Relaxed structures from a DFT study of Mg on In's site at the P core of the 30° Shockley partial in InP (F-43m)

They can include metastable forms and reference structures, such as a clean host or a free molecule. Learned potentials proposed many of the starting structures, and made any amorphous part.

The defect in the dipole's cell (In287MgP288, charge +1), relaxed in r2SCAN:
576
Lattice="22.3452 -20.4671 0.9988 21.172 20.4671 -0.9253 0 0 16.707" pbc="T T T"
P 13.006 9.789 -0.407
In 27.54 7.232 -0.251
P 27.514 9.781 -0.253
In 15.434 10.623 -0.278
In 29.91 10.647 -0.335
P 15.467 13.191 -0.257
P 17.891 6.384 -0.227
P 25.142 6.376 -0.188
In 20.305 7.224 -0.19
P 20.283 9.781 -0.209
In 22.695 10.629 -0.203
P 22.7 13.185 -0.167
In 17.893 14.036 -0.177
In 25.107 14.039 -0.199
P 22.808 2.967 -0.1
In 25.204 3.823 -0.127
P 17.964 16.599 -0.085
P 25.134 16.591 -0.12
In 20.394 17.467 -0.063
In 15.821 0.416 0.028
In 22.942 0.415 0.042
P 20.541 -0.429 0.054
P 18.293 -3.826 0.214
In 20.697 -2.981 0.179
In 28 -2.995 0.247
P 13.499 -0.458 0.205
In 13.548 -2.986 0.299
P 30.526 -7.234 0.396
P 32.967 -3.755 0.374
In 11.179 -6.548 0.487
In 32.945 -6.351 0.487
P 11.235 -4.043 0.503
P 8.742 -7.284 0.623
In 6.355 -2.999 0.74
In 35.418 -3.022 0.806
P 6.384 -0.44 0.866
In 4.059 0.469 0.986
P 42.949 -0.44 1.098
P 35.721 -0.455 1.178
In 40.562 0.431 1.164
P 4.408 3.003 1.239
In 6.872 3.816 1.306
P 6.925 6.38 1.421
In 35.994 3.937 1.469
P 35.981 6.467 1.541
In 33.555 0.678 1.578
In 9.365 7.196 1.617
P 10.02 -0.618 1.651
P 11.866 2.901 1.683
P 33.571 3.158 1.694
In 31.145 7.291 1.716
P 31.136 9.829 1.738
In 11.795 10.655 1.665
In 14.248 3.811 1.829
P 14.244 6.379 1.76
P 28.76 6.402 1.837
P 16.654 9.785 1.821
In 26.307 10.632 1.841
In 28.792 3.855 1.879
P 21.52 6.376 1.906
In 16.662 7.221 1.85
In 23.926 7.226 1.897
P 23.902 9.78 1.883
In 19.073 10.627 1.878
P 19.095 13.188 1.912
P 26.306 13.184 1.874
In 21.511 14.041 1.931
P 19.176 2.973 1.956
P 26.418 2.969 1.969
In 21.581 3.821 1.975
P 21.57 16.6 2.019
In 23.986 17.468 1.995
P 24.19 -0.441 2.129
P 31.391 -0.432 2.095
In 19.328 0.423 2.142
In 26.582 0.42 2.104
In 21.951 -16.615 2.241
P 16.935 -0.423 2.192
Mg 12.24 0.438 2.174
P 19.535 -17.479 2.284
P 22.011 -14.058 2.33
In 24.431 -13.209 2.338
In 21.997 -6.388 2.343
P 21.932 -3.834 2.27
In 17.087 -2.971 2.305
In 24.342 -2.994 2.281
In 17.223 -13.171 2.384
P 17.207 -10.626 2.422
P 24.45 -10.649 2.372
In 19.618 -9.782 2.373
In 26.872 -9.809 2.42
P 19.586 -7.23 2.36
P 26.864 -7.243 2.391
In 14.751 -6.384 2.449
P 14.698 -3.839 2.417
P 29.252 -3.829 2.37
In 31.681 -2.994 2.425
In 29.286 -6.401 2.467
In 9.966 -3.061 2.474
P 31.725 -10.689 2.564
In 12.376 -9.805 2.564
P 12.358 -7.265 2.61
P 34.161 -7.228 2.604
In 7.535 -6.428 2.717
In 36.597 -6.419 2.822
P 7.566 -3.885 2.775
In 7.869 0.396 2.779
P 36.649 -3.844 2.906
In 39.098 -3.013 3.001
P 2.972 -0.44 3.096
P 39.299 -0.448 3.22
In 0.591 0.436 3.153
In 36.945 0.482 3.295
P 8.139 2.911 3.374
P 37.108 3.022 3.553
In 10.609 3.714 3.705
P 10.582 6.307 3.73
In 34.783 7.279 3.655
In 32.324 3.95 3.803
P 32.363 6.474 3.796
In 12.998 7.2 3.829
P 13.006 9.781 3.773
In 29.923 10.667 3.832
In 27.541 7.248 3.926
P 27.523 9.798 3.921
In 15.429 10.628 3.898
P 15.456 13.199 3.922
P 15.508 2.957 3.954
P 29.99 3.005 3.985
In 17.926 3.804 4.024
In 25.2 3.83 4.048
P 17.883 6.367 3.95
P 25.145 6.382 3.985
In 20.297 7.217 3.989
P 20.285 9.777 3.968
In 22.697 10.632 3.975
P 22.717 13.191 4.009
In 17.884 14.036 3.999
In 25.127 14.053 3.976
P 22.809 2.969 4.07
P 17.943 16.6 4.09
P 25.195 16.613 4.056
In 20.371 17.46 4.113
P 27.784 -0.452 4.22
P 20.581 -0.438 4.214
In 15.61 0.401 4.245
In 22.968 0.419 4.2
In 30.139 0.471 4.16
P 23.134 -17.475 4.328
In 25.561 -16.616 4.335
In 18.358 -16.601 4.383
P 25.631 -14.058 4.431
In 20.811 -13.197 4.424
P 23.212 -7.238 4.439
P 18.315 -3.838 4.384
P 25.574 -3.842 4.388
In 20.713 -2.988 4.352
In 27.991 -3.006 4.434
P 13.194 -0.451 4.367
P 18.395 -14.048 4.466
In 28.061 -13.221 4.499
P 28.089 -10.655 4.519
P 20.817 -10.64 4.461
In 16.004 -9.79 4.522
In 23.234 -9.796 4.457
P 15.973 -7.245 4.518
In 18.375 -6.388 4.451
In 25.631 -6.403 4.468
In 13.482 -2.961 4.499
P 13.601 -10.654 4.618
In 30.516 -9.814 4.633
P 30.524 -7.235 4.577
P 32.971 -3.766 4.575
In 32.947 -6.364 4.672
In 11.114 -6.343 4.669
P 11.061 -3.766 4.684
P 8.735 -7.255 4.796
In 6.444 -2.997 4.902
In 35.42 -3.009 4.996
P 6.744 -0.439 4.983
In 4.306 0.424 5.127
P 42.863 -0.444 5.272
In 40.482 0.436 5.338
P 35.696 -0.439 5.364
P 4.449 2.98 5.405
In 6.897 3.804 5.451
P 6.934 6.371 5.583
In 35.985 3.933 5.677
P 35.976 6.465 5.739
In 9.367 7.195 5.785
In 11.795 10.654 5.843
In 33.536 0.679 5.889
P 11.839 2.87 5.915
P 33.559 3.162 5.892
P 14.228 6.352 5.942
In 31.137 7.298 5.894
P 31.132 9.834 5.906
In 14.264 3.78 6.02
P 28.752 6.406 6.011
In 16.651 7.208 6.024
P 16.648 9.774 5.993
In 26.307 10.627 6.019
P 19.183 2.973 6.125
P 26.403 2.969 6.143
In 21.589 3.819 6.149
In 28.774 3.861 6.077
P 21.523 6.374 6.081
In 23.929 7.223 6.074
P 23.902 9.777 6.06
In 19.069 10.622 6.052
P 19.095 13.184 6.081
P 26.301 13.177 6.057
In 21.511 14.041 6.1
In 23.989 17.477 6.15
P 21.575 16.601 6.181
P 16.969 -0.436 6.283
P 24.156 -0.448 6.308
P 31.363 -0.446 6.281
In 19.356 0.422 6.276
In 26.538 0.418 6.284
In 21.935 -16.612 6.42
P 19.516 -17.478 6.464
P 22.002 -14.056 6.507
In 24.421 -13.202 6.516
P 24.445 -10.645 6.548
P 19.581 -7.233 6.544
In 21.992 -6.393 6.524
P 14.713 -3.866 6.548
P 21.926 -3.839 6.454
In 17.098 -2.984 6.462
In 24.334 -2.998 6.461
In 17.218 -13.173 6.571
P 17.203 -10.627 6.609
In 19.615 -9.785 6.555
In 26.869 -9.809 6.599
P 26.86 -7.245 6.569
In 14.76 -6.41 6.61
In 29.282 -6.405 6.65
P 29.244 -3.834 6.554
In 31.673 -3.005 6.625
In 12.15 0.376 6.555
P 31.727 -10.692 6.74
In 12.375 -9.814 6.699
P 12.359 -7.274 6.696
P 34.161 -7.231 6.788
In 7.531 -6.445 6.904
In 9.938 -3.096 6.912
In 36.591 -6.405 7.004
P 7.535 -3.902 6.996
P 36.637 -3.831 7.1
In 39.089 -3.008 7.184
P 2.998 -0.427 7.176
In 7.699 0.436 7.219
In 0.605 0.435 7.26
P 39.273 -0.446 7.413
In 36.902 0.463 7.543
P 8.095 2.959 7.575
P 9.952 -0.626 7.743
P 37.098 3.01 7.749
In 34.765 7.306 7.846
In 10.572 3.728 7.931
P 10.575 6.314 7.905
In 32.319 3.959 8.013
P 32.35 6.489 7.97
In 12.996 7.202 8.008
P 13.006 9.781 7.951
In 29.91 10.645 8.01
P 15.553 2.97 8.138
P 17.892 6.384 8.125
In 27.539 7.232 8.113
P 20.284 9.78 8.144
P 27.514 9.782 8.101
In 15.431 10.625 8.071
P 15.464 13.195 8.09
P 29.981 3.004 8.154
In 17.961 3.829 8.199
In 25.203 3.821 8.236
P 25.141 6.373 8.165
In 20.308 7.223 8.164
In 22.696 10.628 8.152
P 22.701 13.184 8.186
In 17.892 14.037 8.171
In 25.108 14.037 8.153
P 25.133 16.591 8.233
In 30.095 0.463 8.327
P 22.806 2.965 8.252
P 17.963 16.599 8.257
In 20.391 17.468 8.283
P 27.74 -0.453 8.377
P 20.542 -0.432 8.4
In 15.864 0.435 8.394
In 22.942 0.413 8.388
P 23.14 -17.477 8.491
In 25.569 -16.619 8.491
In 20.7 -2.984 8.531
P 13.528 -0.48 8.526
In 18.34 -16.608 8.568
P 18.393 -14.054 8.646
P 25.632 -14.062 8.596
In 20.806 -13.202 8.604
P 20.817 -10.646 8.638
In 23.232 -9.801 8.636
P 23.211 -7.244 8.616
In 18.364 -6.384 8.631
In 25.627 -6.406 8.646
P 18.297 -3.831 8.565
P 25.567 -3.848 8.564
In 27.979 -2.999 8.615
In 28.065 -13.234 8.665
P 28.089 -10.665 8.694
In 15.99 -9.784 8.706
P 15.958 -7.235 8.706
In 13.556 -3.031 8.657
P 13.576 -10.616 8.799
In 30.516 -9.82 8.809
P 30.524 -7.241 8.756
In 11.181 -6.559 8.838
P 32.977 -3.766 8.759
In 32.945 -6.356 8.852
P 11.231 -4.048 8.85
P 8.742 -7.285 8.972
In 6.354 -3.006 9.088
In 35.419 -2.937 9.19
P 6.398 -0.444 9.216
In 4.066 0.465 9.334
P 42.938 -0.438 9.429
In 40.546 0.428 9.488
P 35.589 -0.388 9.571
P 4.411 3 9.592
In 6.87 3.824 9.655
P 6.923 6.383 9.773
In 35.926 3.905 9.864
P 35.973 6.447 9.907
P 9.979 -0.639 9.988
In 9.364 7.191 9.969
In 11.794 10.654 10.021
P 11.89 2.918 10.073
P 33.522 3.131 10.052
P 14.243 6.376 10.117
In 31.136 7.308 10.074
P 31.132 9.844 10.089
In 14.301 3.814 10.196
P 28.76 6.393 10.193
In 16.665 7.221 10.203
P 16.652 9.783 10.17
P 23.904 9.78 10.238
In 19.072 10.628 10.23
In 26.31 10.633 10.198
P 26.307 13.185 10.229
P 19.183 2.974 10.311
P 26.421 2.968 10.328
In 21.591 3.82 10.332
In 28.808 3.839 10.276
P 21.524 6.376 10.261
In 23.931 7.224 10.255
P 19.093 13.189 10.262
In 21.509 14.043 10.282
In 23.983 17.469 10.346
P 31.259 -0.46 10.387
P 21.568 16.602 10.368
P 16.956 -0.425 10.547
P 24.169 -0.446 10.484
In 12.247 0.408 10.52
In 19.353 0.425 10.498
In 26.555 0.416 10.467
P 19.526 -17.484 10.634
In 21.941 -16.619 10.591
P 21.926 -3.839 10.625
In 24.334 -2.998 10.637
P 22.005 -14.062 10.682
In 17.208 -13.182 10.747
In 24.425 -13.214 10.69
P 24.443 -10.655 10.725
In 19.614 -9.789 10.729
P 26.852 -7.255 10.745
P 19.583 -7.237 10.714
In 21.993 -6.393 10.698
P 29.225 -3.849 10.727
In 17.103 -2.977 10.66
In 33.499 0.665 10.684
P 17.204 -10.635 10.779
In 26.865 -9.817 10.772
In 14.755 -6.394 10.807
In 29.271 -6.411 10.822
P 14.711 -3.843 10.775
In 9.969 -3.1 10.835
In 31.638 -2.97 10.772
P 31.726 -10.695 10.918
In 12.377 -9.803 10.922
P 12.359 -7.26 10.965
P 34.164 -7.231 10.963
In 7.537 -6.433 11.07
P 7.562 -3.885 11.129
In 36.597 -6.411 11.169
In 7.826 0.425 11.153
P 36.661 -3.844 11.252
In 39.11 -3.013 11.352
P 2.971 -0.439 11.44
In 0.586 0.435 11.489
P 39.358 -0.46 11.561
In 36.976 0.385 11.645
P 8.137 2.926 11.73
P 37.1 2.962 11.903
In 34.776 7.286 12.012
In 10.601 3.713 12.11
P 10.583 6.303 12.081
P 13.006 9.778 12.128
In 32.376 3.997 12.173
P 32.349 6.519 12.155
In 13 7.199 12.19
In 15.431 10.623 12.25
In 29.924 10.67 12.19
P 15.524 2.968 12.325
P 30.04 2.97 12.34
P 17.886 6.373 12.305
P 25.152 6.38 12.342
In 20.302 7.221 12.343
In 27.55 7.245 12.284
P 20.285 9.781 12.321
P 27.526 9.796 12.277
In 22.698 10.634 12.328
P 15.459 13.192 12.266
In 25.126 14.055 12.331
P 22.817 2.97 12.43
In 17.947 3.812 12.384
In 25.212 3.826 12.41
P 22.715 13.194 12.362
In 17.885 14.032 12.352
P 17.95 16.593 12.443
P 25.191 16.616 12.409
In 30.124 0.396 12.519
In 20.373 17.46 12.466
P 27.742 -0.455 12.583
P 20.592 -0.437 12.576
In 15.657 0.42 12.598
In 22.979 0.419 12.568
P 23.132 -17.476 12.675
In 18.324 -16.619 12.732
In 25.558 -16.616 12.686
P 25.561 -3.851 12.743
P 18.321 -3.839 12.741
In 20.719 -2.988 12.709
P 13.218 -0.424 12.746
P 18.393 -14.062 12.818
P 25.629 -14.058 12.783
In 20.805 -13.204 12.777
P 20.814 -10.647 12.815
In 23.23 -9.801 12.811
P 23.207 -7.244 12.794
In 18.38 -6.389 12.806
In 25.625 -6.409 12.822
In 13.479 -2.971 12.844
In 27.974 -3.002 12.788
In 28.057 -13.217 12.852
P 28.09 -10.652 12.871
In 16.007 -9.788 12.878
P 15.978 -7.244 12.876
P 30.531 -7.228 12.925
P 32.988 -3.737 12.907
P 13.605 -10.646 12.974
In 30.517 -9.806 12.982
In 11.117 -6.343 13.028
In 32.949 -6.329 13.018
P 11.059 -3.759 13.05
P 8.736 -7.25 13.152
In 6.44 -2.998 13.261
In 35.458 -2.984 13.349
P 6.732 -0.438 13.348
In 4.29 0.426 13.483
In 33.599 0.658 13.492
P 42.889 -0.447 13.623
In 40.513 0.431 13.683
P 35.844 -0.474 13.781
P 4.445 2.981 13.758
In 6.891 3.809 13.82
P 6.932 6.376 13.935
In 35.963 3.916 14.004
P 35.986 6.455 14.083
In 9.363 7.206 14.134
P 33.58 3.106 14.224
In 11.794 10.661 14.193
P 11.836 2.88 14.287
P 14.228 6.353 14.3
In 31.136 7.31 14.256
P 16.648 9.775 14.347
P 31.131 9.846 14.27
In 14.266 3.781 14.393
In 28.812 3.84 14.401
P 21.525 6.376 14.436
P 28.76 6.394 14.367
In 16.651 7.209 14.381
In 23.931 7.224 14.427
P 23.902 9.778 14.413
In 19.068 10.622 14.406
In 26.307 10.628 14.372
P 19.094 13.185 14.438
P 26.3 13.178 14.411
P 19.188 2.976 14.486
P 26.425 2.97 14.504
In 21.593 3.822 14.505
In 21.51 14.043 14.455
P 21.573 16.602 14.538
In 23.987 17.479 14.507
P 16.977 -0.435 14.639
P 31.497 -0.377 14.598
In 19.362 0.425 14.633
P 24.17 -0.443 14.682
In 26.557 0.419 14.66
P 19.52 -17.48 14.806
In 21.934 -16.613 14.768
P 21.928 -3.836 14.813
In 17.096 -2.984 14.814
In 24.337 -2.996 14.818
P 22.005 -14.056 14.859
In 17.22 -13.175 14.918
In 24.423 -13.2 14.869
P 24.448 -10.642 14.901
In 19.618 -9.784 14.909
P 19.584 -7.232 14.9
P 26.866 -7.24 14.921
In 21.995 -6.391 14.879
P 14.708 -3.853 14.9
P 29.259 -3.822 14.893
In 31.674 -2.919 14.927
P 17.208 -10.628 14.963
In 26.872 -9.804 14.952
In 14.76 -6.398 14.961
In 29.288 -6.391 14.993
In 12.118 0.397 14.974
P 31.726 -10.683 15.087
In 12.376 -9.807 15.052
P 12.361 -7.267 15.054
P 34.162 -7.224 15.131
In 7.53 -6.445 15.263
In 9.931 -3.087 15.285
In 36.601 -6.427 15.354
P 7.531 -3.904 15.352
P 36.664 -3.862 15.442
In 39.105 -3.01 15.54
P 2.992 -0.426 15.536
In 0.601 0.436 15.622
In 7.691 0.443 15.584
P 39.357 -0.456 15.784
In 37.001 0.463 15.843
P 8.101 2.967 15.929
P 9.929 -0.627 16.116
P 37.123 3.009 16.077
P 10.569 6.341 16.248
In 34.773 7.31 16.174
In 10.579 3.761 16.314
In 32.358 3.945 16.287
P 32.364 6.479 16.323
In 12.994 7.21 16.365
P 15.548 2.965 16.499
P 30.015 3.007 16.51
In 30.188 0.463 16.625
In 17.949 3.828 16.555
P 27.818 -0.441 16.745
P 23.137 -17.475 16.844
In 25.567 -16.617 16.847
In 18.359 -16.605 16.913
P 25.634 -14.059 16.949
P 25.583 -3.838 16.918
P 18.403 -14.051 16.995
In 20.815 -13.197 16.956
In 28.067 -13.232 17.023
P 28.092 -10.662 17.047
P 20.824 -10.642 16.992
In 23.238 -9.795 16.99
P 23.219 -7.238 16.97
In 18.363 -6.378 16.984
In 25.636 -6.398 16.997
P 13.579 -10.612 17.149
In 15.992 -9.777 17.054
P 15.957 -7.229 17.057
In 30.517 -9.815 17.161
